Simulation summary

We ran r²SCAN on ZrNiH3 (space group Cmcm) and found that its mass per unit volume is 6.45 g cm⁻³, its signed distance to the hull of all other phases (positive above) is -104 meV/atom, its cohesive energy is 3.95 eV atom⁻¹ and its DOS at E<sub>F</sub> is 0.25 per eV per atom.